1. gaseous TeCl(OEt), name: chloro(ethoxo)tellurium: ωB97X-D3(BJ) interatomic distance d(Te-Cl) 2.326 Å, interatomic distance d(Te-O) 1.925 Å, Cl–Te–O interatomic angle 98 degrees